{"compound": "UAu₂Al₂", "space_group": "Cmme", "method": "HSE06", "remark": "not the ground state", "net magnetization [μB/atom]": 0.64}
{"compound": "HfTiZn₂", "space_group": "P4/mmm", "system": "Ti_Hf× defect, 32-atom host supercell, chemical potentials taken from the elemental phases", "method": "HSE06", "remark": "doubtful: it includes the strain energy of another functional's geometry", "E_form [eV]": 0.06}
{"compound": "AgZn2GaO4", "space_group": "I-42m", "system": "Ca substituting for Ag, 1 in 4", "method": "r2SCAN", "a-axis lattice constant [Å]": 4.896, "c lattice constant [Å]": 8.471, "average nearest-neighbor distance at the 4-coordinate dopant site [Å]": 2.248, "per-atom volume change ΔV/V0 [%]": 0.908}
{"compound": "CsY₂F₇", "space_group": "Cmmm", "system": "V_F× defect (site 1 of 3), 40-atom host supercell, chemical potentials taken from the elemental phases", "method": "SevenNet-l3i5 (machine-learned potential)", "E_form [eV]": 4.68}
{"compound": "Al₂MnWO₈", "space_group": "Cmmm", "method": "PBEsol", "computed maximum gap around the Fermi energy [eV]": 0.375, "computed HOMO-LUMO energy gap ΔEHL [eV]": 0.375}
{"compound": "Tl2SeBr6", "space_group": "I4/m", "system": "neutral Tl vacancy, 36-atom cell, from the pure elements", "method": "WC", "remark": "doubtful: it includes the strain energy of another functional's geometry", "E_form [eV]": 2.91}
{"compound": "Ba₂Mg₄GaSn₃", "space_group": "P-4m2", "system": "Baᵢ× defect, 30-atom host supercell, chemical potentials taken from the elemental phases", "method": "r2SCAN+SOC", "remark": "doubtful: it includes the strain energy of another functional's geometry", "E_form [eV]": 1.73}
{"compound": "Mg₂In₇", "space_group": "P-31m", "system": "(10-11) surface, 8.4 Å thick film", "method": "LDA", "remark": "doubtful", "density of states N(E) averaged over approximately EF ± 0.2 eV [states/eV per atom]": 0.433}
{"compound": "Ni3Si", "space_group": "Pm-3m", "method": "r2SCAN", "compression modulus [GPa]": 237}
{"compound": "FrAt", "space_group": "Pm-3m", "system": "V_Fr× defect, 32-atom simulation cell", "method": "r2SCAN", "mean outward displacement of first-shell atoms from the defect site [Å]": 0.102, "largest atomic shift in the host crystal [Å]": 0.187}
{"compound": "MgLa₂Zn₃Al₄", "space_group": "C222", "system": "Hg_Al defect (site 1 of 3), substituted fraction x = 1/12", "method": "WC", "density of states N(E) averaged over approximately EF ± 0.4 eV [states/eV per atom]": 0.360}
{"compound": "MgRuNiGa", "space_group": "F-43m", "system": "V_Ni× defect, 32-atom simulation cell", "method": "r2SCAN", "mean outward displacement of first-shell atoms from the defect site [Å]": -0.045, "largest atomic shift in the host crystal [Å]": 0.103}
{"compound": "CaPd₂Sn", "space_group": "P6₃/mmc", "method": "r2SCAN", "formation energy from the elements [eV per atom]": -0.76}
{"compound": "Ir₂Rh₃Co₅", "space_group": "P3m1", "system": "Fe_Co defect (site 3 of 5), dopant: Fe, 20%", "method": "PBEsol", "density of states N(E) averaged over approximately EF ± 0.4 eV [states/eV per atom]": 1.292, "spin polarization near EF [%]": -8.34, "total spin magnetic moment of the cell [Bohr magnetons]": 9.303, "maximum atom-resolved spin moment [Bohr magnetons]": 2.538}
{"compound": "PtAg3", "system": "(010) film, about 8 Å thick ({110} on the underlying cubic axes), with Cu for the outermost Ag", "method": "HSE06", "density of states N(E) averaged over approximately EF ± 0.2 eV [states/eV per atom]": 0.290}
{"compound": "Y₃Sc₄N₇", "space_group": "R-3m", "system": "Yᵢ× defect, 42-atom simulation cell", "method": "LDA", "computed HOMO-LUMO energy gap ΔEHL [eV]": 0.000}